Computed values

The (100) surface of strontium cobalt fluoride (Sr2CoF6) in P2_1/c, no. 14 (outermost layer F, subsurface Sr, F and F) was studied in r²SCAN+U, where its displacement of surface fluorine atoms away from the middle of the slab equals 0.01 Å.

Within DFT (r2SCAN), the (111) surface of Ca2Ir5B4 in Fmmm (ending in half a plane of Ir over Ca) is found to have a surface energy per unit area of 2.13 J/m².

LiNH3Cl in Cmc2_1, no. 36 was studied in r²SCAN+rVV10, where its centre-to-centre layer separation in the crystal equals 6.49 Å and its shortest interatomic distance between layers equals 2.59 Å.

O on F's site in SrMgF4 in Cmc21 (site 4a at 0 0.08 0.57) was studied in r²SCAN with HSE06 band edges (remark: further charges may be stable), where its (2+/+) thermodynamic transition level above the valence band edge equals 1.09 eV, its (2+/+) thermodynamic transition level below the conduction band edge equals 8.04 eV, its (+/0) thermodynamic transition level above the valence band edge equals 2.00 eV, its (+/0) thermodynamic transition level below the conduction band edge equals 7.12 eV, its (0/−) thermodynamic transition level above the valence band edge equals 4.40 eV and its (0/−) thermodynamic transition level below the conduction band edge equals 4.72 eV.